Simulation summary

* clean (10-10) surface of AlN, C atom (bonded to 3 H and C; one of 2 alike) of intact adsorbed iPrOH, adsorbed at a surface density of 1.08 × 10¹⁴ per cm²: HSE06 ΔSCF on r2SCAN+rVV10 geometries (remark: its lab check passed, but had no case like this; at best metastable, as a reacted form is lower) core-level C 1s binding energy (from the vacuum level of the adsorbate-free surface, calibrated to one measured line) 290.60 eV